Simulation summary

A Ce atom occupying a Ga lattice site in Ga3AlP4 [P-43m] (an ordered alloy, with the pure elements as reservoirs) was studied in rev-vdW-DF2 with HSE06 band edges (remark: not checked against measurements), where its formation energy with Fermi level in mid gap equals 1.12 eV and its most stable charge with Fermi level in mid gap equals 0.00 e.

An Al atom (in C3H10AlN2O; bonded to O and N, and to 3 N of the surface) of the adsorbed product of the step N-AlMe(OiPr)* + N2H4 → N-Al(OiPr)(NHNH2)* + CH4 (earlier: AlMe2(OiPr) monomer binds at N-H and loses Me as CH4) on AlN(10-10), with one NH2 on each top Al and one H on each top N (coverage 1.08 per nm²) was studied in HSE06 ΔSCF on r2SCAN+rVV10 geometries (remark: not checked against measurements; the product may have lower forms), where its core-level Al 2p3/2 binding-energy shift (relative to Al bonded to O and 2 C in gaseous AlMe2(OiPr)) equals -1.82 eV.

Within r2SCAN+rVV10, Ca+Ti co-substituted Al0.67Sc0.33N in the zinc blende structure (cation site fractions: Ca 2.08%, Ti 2.08%) (stress-free, one quasi-random Al30Sc16TiCaN48 cell) is found to have a mean Bader charge of Al of 2.48 e, a mean Bader charge of Sc of 1.86 e, a mean Bader charge of Ca of 1.41 e, a mean Bader charge of Ti of 2.02 e and a mean Bader charge of N of -2.24 e.

Within HSE06, a S substitutional next to a Zn substitutional in Si (net spin 1 μB at charge +1 and 0 μB at charge 0) (remark: the carrier changes its orbital on the way; from an extrapolated curve; such barriers missed their lab check, and real ones can be far lower) is found to have a classical capture barrier from the configuration-coordinate curves (electron capture at charge +1) of 1.36 eV, a Marcus capture barrier (electron capture at charge +1) of 1.81 eV, a classical capture barrier from the configuration-coordinate curves (hole capture at charge 0) of 0.02 eV and a Marcus capture barrier (hole capture at charge 0) of 0.02 eV.

An In atom (bonded to 6 O; to 5 O without the defect; 2.78 Å from the defect) at interstitial H (charge +1; as a hydroxyl; nearest metals Zn at 2.3 Å, In at 2.5 Å, In at 2.6 Å, In at 2.8 Å and In at 2.9 Å) in amorphous oxide of In and Zn in the atomic ratio 1:2 was studied in HSE06 on r2SCAN geometries (remark: such values missed their lab check, which had only other elements; a learned potential made the glass), where its quadrupole coupling C_Q of ¹¹⁵In equals -361 MHz.

Within r2SCAN+rVV10//rev-vdW-DF2, SiH4(ads) → SiH3(ads) + H(ads) on Mo(321) at a F precoverage of 10.8 nm⁻² (1.11 nm² cell) (remark: the same calculation in rev-vdW-DF2 missed its lab check on clean surfaces' barriers; the saddle has no imaginary mode on a rigid slab; the layer rearranges into a higher form than its reference, and a lower one may exist) is found to have an energy of the transition state relative to the gas-phase reactant of -0.76 eV.

Within r2SCAN on r2SCAN+rVV10 geometries, a surface O atom (bonded to Hf, and to Hf of the adsorbate; level with the adsorbate-free surface's top heavy atom) beside the adsorbed product of the step O-H* + O-Hf(OtBu)3* → (O)2Hf(OtBu)2* + tBuOH (earlier: Hf(OtBu)4 binds at O-H and loses OtBu as tBuOH) on hydroxylated monoclinic HfO2(-111) surface (2.3 terminal OH/nm², 2.3 bridging OH/nm²) (coverage 0.76 per nm²) (remark: the product may have lower forms) is found to have a Bader charge of O (ground state) of -1.22 e and a Bader charge of O (with the core hole, counting its charge) of -0.73 e.

Within r2SCAN, B on Si's site next to Ti on Hf's site in HfSiO4 [I41/amd] (in its lowest form at each charge) (remark: the pair may not be bound; not checked against measurements) is found to have a relaxation volume (charge -2, Fermi level at the valence band top) of -5.7 Å³ and a relaxation volume (charge -2, Fermi level at the conduction band bottom) of -13.6 Å³.